{"formula": "β-Ga0.75Al1.25O3/β-In0.5Al0.5GaO3 interface, strained to β-Ga2O3 (010)", "xc": "a dielectric-dependent hybrid+SOC", "conduction band offset (second layer relative to the first layer) [eV]": -1.38, "calculated energy gap of the first layer [eV]": 6.37, "calculated energy gap of the second layer [eV]": 4.69}
{"formula": "Ga0.125Al0.875As/Cd0.4375Zn0.5625S interface, strained to Ge (110)", "xc": "HSE06+SOC", "remark": "this method failed a lab check: barrier for electrons", "conduction band offset (second layer relative to the first layer) [eV]": -0.560}
{"formula": "Cd0.375Mg0.625Te/Cd0.375Mg0.625S0.375Te0.625 on CdSe0.625Te0.375(001)", "xc": "HSE06+SOC", "conduction band offset (second layer relative to the first layer) [eV]": -0.401, "valence band offset (first layer relative to the second layer) [eV]": 0.273, "calculated energy gap of the first layer [eV]": 2.25, "calculated energy gap of the second layer [eV]": 2.12}
{"formula": "In0.3125Ga0.6875As0.25Sb0.75/Ga0.9375Al0.0625Sb interface, strained to GaSb (001)", "xc": "HSE06+SOC", "conduction band offset (second layer relative to the first layer) [eV]": 0.373, "valence band offset (first layer relative to the second layer) [eV]": -0.0464, "calculated energy gap of the first layer [eV]": 0.313, "calculated energy gap of the second layer [eV]": 0.640}
{"formula": "Cd0.5625Zn0.4375Se/Cd0.25Mg0.75S0.4375Se0.5625 interface, strained to Zn0.375Cd0.625Se (001)", "xc": "HSE06+SOC", "conduction band offset (second layer relative to the first layer) [eV]": 0.657, "valence band offset (first layer relative to the second layer) [eV]": 0.737, "calculated energy gap of the first layer [eV]": 1.67, "calculated energy gap of the second layer [eV]": 3.06}
{"formula": "β-Ga2O3/β-AlGaO3 interface, strained to β-Al0.75Ga1.25O3 (010)", "xc": "a dielectric-dependent hybrid+SOC", "conduction band offset (second layer relative to the first layer) [eV]": 1.13, "calculated energy gap of the first layer [eV]": 5.20, "calculated energy gap of the second layer [eV]": 6.34}
{"formula": "Ga0.9375Al0.0625P/Ga0.125Al0.875P interface, strained to GaP (001)", "xc": "HSE06+SOC", "conduction band offset (second layer relative to the first layer) [eV]": -0.497, "valence band offset (first layer relative to the second layer) [eV]": 0.475, "calculated energy gap of the first layer [eV]": 2.22, "calculated energy gap of the second layer [eV]": 2.20}
{"formula": "Hg0.25Cd0.5625Mg0.1875S/ZnTe0.25Se0.75 interface, strained to GaAs (110)", "xc": "HSE06+SOC", "conduction band offset (second layer relative to the first layer) [eV]": 0.934, "valence band offset (first layer relative to the second layer) [eV]": -0.866, "calculated energy gap of the first layer [eV]": 1.88, "calculated energy gap of the second layer [eV]": 1.95}